- A15 V3Ga: revPBE net magnetic moment μ 0.2 μB/atom
- spinel NiCr2O4 (Fd-3m): r²SCAN+U (remark: in its own antiferromagnetic order) net magnetic moment μ 0.0 μB/atom; vs measured: saturation moment per atom = 0.0471 μB (spinel)